crystal, space group, functional, result
YTiTa2O8, "P2, no. 3", SCAN+rVV10, net magnetic moment 0.08 μB/atom
MgHgZn2TeSe3, Cc, HSE, calculated band gap 1.64 eV